Crystal  Space group  Theory  Result  experimental value
L12 PdCu3  Pm-3m  DFT-r2SCAN  ρ<sub>calc</sub> 9.96 g/cm^3; E<sub>compound</sub> − E<sub>competing</sub> phases -20 meV/atom; cohesive energy per atom 4.04 eV atom⁻¹; Fermi-level density of states 0.37 per eV per atom  -
LuIrBe  P6<sub>3</sub>/mmc  DFT-r2SCAN  ρ<sub>calc</sub> 12.55 g/cm^3; E<sub>compound</sub> − E<sub>competing</sub> phases 30 meV/atom; cohesive energy per atom 5.82 eV atom⁻¹; Fermi-level density of states 0.51 per eV per atom  -
AgAlSnS<sub>4</sub>  Imma  DFT-r2SCAN  bulk elastic modulus 79 GPa  -
Pt<sub>4</sub>AlSi  P4/mmm  DFT-r2SCAN  r2SCAN resistivity of a square wire of width 8 nm at room temperature 20.1 μΩ·cm  -
Tl<sub>2</sub>In<sub>4</sub>O<sub>7</sub>  P-3  r2SCAN+rVV10  atomic volume 16 Å³ per atom  -
Lu<sub>2</sub>ZrO<sub>4</sub>Te  P4/mmm  DFT-r2SCAN  atomic volume 15 Å³ per atom  -
CaHgZn  P-6m2  DFT-r2SCAN  net spin moment 0.0 μ_B/atom  -
HgPt(CN)<sub>2</sub>  Amm2  r2SCAN+rVV10  ρ<sub>calc</sub> 5.75 g/cm^3; E<sub>compound</sub> − E<sub>competing</sub> phases 335 meV/atom; cohesive energy per atom 5.02 eV atom⁻¹  -
La<sub>7</sub>Ir<sub>2</sub>P<sub>6</sub>  P-3m1  DFT-PBEsol  net spin moment 0.0 μ_B/atom  -
MgFeRh2  Fm-3m  DFT-r2SCAN  ρ<sub>calc</sub> 8.56 g/cm^3; E<sub>compound</sub> − E<sub>competing</sub> phases 14 meV/atom; cohesive energy per atom 4.71 eV atom⁻¹; Fermi-level density of states 0.44 per eV per atom  -
Mn<sub>2</sub>CoSb<sub>2</sub>  Ibam  DFT-r2SCAN  E<sub>form</sub> -0.1 eV atom⁻¹  -
SnF<sub>4</sub> (stannic fluoride)  I4<sub>1</sub>/a  r2SCAN+rVV10  E<sub>form</sub> -2.7 eV atom⁻¹  SnF4 (I4/mmm): formation enthalpy = -1188 kJ/mol (298.15 K)